Calculated properties

Formula, Symmetry, Case, Method, Small-strain Young's modulus [GPa]
CoSi2, Fm-3m, "fluorite-type structure, in tension along [211], other stresses relaxed", r2SCAN, 218
Ni3Al, Pm-3m, "L12 structure, in tension along [110], other stresses relaxed", PBEsol, 259
cadmium telluride (CdTe), No. 216, "in tension along [221], other stresses relaxed", r2SCAN, 46